Calculated properties

Compound & Symmetry & System & Theory & Remark & Result \\
\hline
CrAu$_2$Ni & I-4m2, No. 119 & -3.6% uniaxial strain along [110] & PBEsol+DMFT & - & largest screened d-shell local moment in the paramagnetic phase 4.083 μ_B; highest instantaneous on-site magnetic moment of the d electrons 4.209 μ_B \\
CSe & Pnma, No. 62 & at 0.5 GPa & HSE06+D3 & - & calculated band gap 3.87 eV \\
Sc$_2$Rh$_4$ZnSn & R-3m, No. 166 & - & MS-B86bl & doubtful: it includes the strain energy of another functional's geometry & ΔE$_f$ -0.88 eV/atom \\
BaCu2SnS4 & I222 & at 4 GPa & HSE06 & - & longest Ba–neighbour distance in the first coordination sphere 3.197 Å; dilatation ΔV/V -10.05 % \\